When CoCp(CO)2 adsorbed on a free monolayer of WSe2 (coverage 0.66 per nm², intact) is calculated with HSE06-D3//r2SCAN+rVV10 (remark: not checked against measurements), the adsorption energy, defined as E(adsorbate/surface) − E(surface) − E(free adsorbate) is -0.76 eV. When the elementary step (CH3)3CNH2* → CH3C(CH2)(CH3)NH2* + H* on Ru(0001) precovered with 1.9 cyclopentadienyl groups per nm² (1.59 nm² cell) is calculated with rev-vdW-DF2 (remark: this method missed its lab check on clean surfaces' barriers), the forward activation barrier from the adsorbed reactant is 0.65 eV. When a surface F atom (bonded to 2 Hf; 0.3 Å below the adsorbate-free surface's top heavy atom; one of 3 alike) beside intact adsorbed Ta(NMe2)5 on fluorinated monoclinic HfO2(-111), with 18.3 F per nm² (coverage 0.76 per nm²) is calculated with PBEsol ΔSCF on r2SCAN+rVV10 geometries (remark: its lab check passed, but had no case like this; the surface is metastable, as it has a lower form; a bond of the surface opens), the E_B(F 1s) (adsorbate-free surface E_vac = 0, calibrated to one experimental line) is 692.29 eV. When *MoO2Br2 → *MoOBr2 + *O on Mo(110) predosed with silicon to 10.7 atoms nm⁻² (1.12 nm² cell) is calculated with rev-vdW-DF2 (remark: this method missed its lab check on clean surfaces' barriers), the transition-state energy referenced to the vapour-phase reactant is -1.71 eV. When the reaction Ge-O-H* + TiCl4 → Ge-O-TiCl3* + HCl (next cycle's ligand exchange; following O-H* + GeCl4 → O-GeCl3* + HCl and then O-GeCl3* + H2O → O-GeCl2(OH)* + HCl and then O-GeCl2(OH)* + H2O → O-GeCl(OH)2* + HCl and then O-GeCl(OH)2* + H2O → O-Ge(OH)3* + HCl; the grafted Ge is bonded to one O of the surface) on α-cristobalite SiO2(101) with a single-silanol surface concentration of 4.9 × 10¹⁴ cm⁻² (1.63 nm² cell) is calculated with RPBE//r2SCAN+rVV10 (remark: not checked against measurements), the adsorption energy prior to reaction (negative values indicate binding) is 0.35 eV, the energy of reaction ΔE_r (reactants and products both separated) is 0.33 eV, the E(adsorbed products before desorption) − E(separated reactants) is 0.11 eV and the energy required to desorb the gaseous product is 0.22 eV. When the (Al_Hf + Ti_Hf) complex in ordered Hf0.5Zr0.5O2 (Pc) (polar orthorhombic phase, Hf and Zr in alternate (001) planes, charge -2, spin 1/2, about C1 symmetry, nucleus: O with 1 Ti at 2.07 Å, 1 Zr at 2.10 Å and 1 Hf at 2.13 Å, 2.07 Å from the atom with the most spin) is calculated with r2SCAN on HSE06 geometries (remark: in a test radical the isotropic part was over 25% off the all-electron value), the isotropic hyperfine interaction with the oxygen-17 nucleus is 1.59 MHz and the ¹⁷O dipolar hyperfine coupling T (A∥ = a_iso + 2T) is -1.87 MHz. When splitting of CHCHCCH* into co-products C2H2* and CHC* on the (100) face of iridium is calculated with harmonic transition-state theory on optB88-vdW//rev-vdW-DF2 (remark: the same calculation in rev-vdW-DF2 missed its lab check on barriers), the log10(k_1/s⁻¹), forward step, T = 200 °C is 0.9, the log10(k_1/s⁻¹), forward step, T = 300 °C is 3.1, the log10(k_1/s⁻¹), forward step, T = 400 °C is 4.7 and the log10 of the reverse rate coefficient in s⁻¹ per surface site at 300 °C, for unit coverages of the reacting species is -0.1. When the reaction AlCl* + H* → Al* + HCl* on Rh(100) is calculated with RPBE//rev-vdW-DF2 (remark: freeing the products takes more than this barrier; only an estimate, as no saddle converged; a reactant or product has no intact minimum), the activation energy relative to the separately adsorbed reactants is 1.87 eV. We ran PBEsol on HSE06 geometries on the (Sc_Si + C_i) complex in 4H-SiC (4H polytype, charge -2, spin 1/2, on the quasi-cubic site of Si, about Cs symmetry) and found that its net spin magnetization summed over all C sites is 0.68 electrons, its net spin magnetization summed over all Sc sites is 0.11 electrons and its net spin magnetization summed over all Si sites is 0.21 electrons. When interstitially incorporated Sn in amorphous Ta40W35Si25 (relaxed from the largest voids, mean over sites) is calculated with PBEsol on r2SCAN geometries (remark: the same calculation in r2SCAN missed its lab check; a learned potential made the glass; an estimate, as the glass settled further at some sites; single hops understate the barrier to diffusion), the E_sol at the saddle point of the easiest hop, referenced to bulk Sn is 3.57 eV. When vacancy-assisted Ca migration in tetragonal NbAl3 (I4/mmm) (on Al's site, paired with a vacancy of Al, rich limits set by the pure elements or spontaneous vacancies, ignoring other compounds) is calculated with PBEsol on r2SCAN geometries (remark: the same calculation in r2SCAN missed its lab check; diffusion in real samples may be far faster), the diffusion activation energy at the equilibrium vacancy concentration under Nb-rich conditions is 3.07 eV and the diffusion activation energy at the equilibrium vacancy concentration under Al-rich conditions is 3.64 eV. We ran detailed balance with unit sticking on rev-vdW-DF2 on SiBr3I on a C54 TiSi2(131) surface terminated by both Si and Ti atoms (indexed with a < b < c) (remark: this method missed its lab check on binding energies; an adsorbate has partly split; some starts fell apart, so it may be short-lived) and found that its common logarithm of the desorption rate coefficient k_des in s⁻¹ at 200 °C is -9.3, its common logarithm of the desorption rate coefficient k_des in s⁻¹ at 300 °C is -4.8 and its common logarithm of the desorption rate coefficient k_des in s⁻¹ at 400 °C is -1.7.